Computed values

cubic AlRe<sub>2</sub>Li(111) (F-43m, #216); r2SCAN; surface energy per unit area 2.28 J/m^2
Tb2Tc3Ga (No. 194); r2SCAN; ρ<sub>calc</sub> 10.31 g cm⁻³; ΔE vs. competing phases 5 meV/atom; total density of states (TDOS) at E<sub>F</sub> 0.64 per eV per atom
trigonal PdIr<sub>2</sub> (P-3m1, #164); LDA; net magnetic moment μ 0.00 μ_B/atom
rhombohedral Y<sub>2</sub>LiKGe<sub>2</sub>S<sub>6</sub> (R-3, #148); r2SCAN+rVV10; ρ<sub>calc</sub> 3.20 g cm⁻³; ΔE vs. competing phases 146 meV/atom; cohesive energy per atom 4.58 eV atom⁻¹
rhombohedral ZrKO<sub>2</sub> (R-3m, #166); r2SCAN; shear modulus G 68 GPa; Young's modulus (Y) 169 GPa
TlVO3 (Pbcm), (120) surface; r2SCAN; surface energy per unit area 0.22 J/m^2
rhombohedral Sn<sub>8</sub>NaK<sub>7</sub>O<sub>12</sub>(01-12) (R32, #155); r2SCAN; surface energy per unit area 0.50 J/m^2
orthorhombic Ti<sub>5</sub>N<sub>6</sub> (Cmcm, #63); r2SCAN; ρ<sub>calc</sub> 5.02 g cm⁻³; ΔE vs. competing phases 65 meV/atom; cohesive energy per atom 6.49 eV atom⁻¹; total density of states (TDOS) at E<sub>F</sub> 0.33 per eV per atom
monoclinic HfCuKSe<sub>3</sub>(101) (P2<sub>1</sub>/m, #11); r2SCAN; surface energy per unit area 0.36 J/m^2
tetragonal NbScN (P4/nmm, #129); r2SCAN; ρ<sub>calc</sub> 6.05 g cm⁻³; ΔE vs. competing phases 105 meV/atom; cohesive energy per atom 6.43 eV atom⁻¹; total density of states (TDOS) at E<sub>F</sub> 0.67 per eV per atom
tetragonal Ac<sub>2</sub>SbN (P4/nmm, #129); r2SCAN+rVV10; net magnetic moment μ 0.00 μ_B/atom
rhombohedral magnesium hafnate(0001) (R-3, #148), slab: large; the study of adsorption in HSE06 (starting from r2SCAN's structures); OH adsorption energy (HSE06) 2.18 eV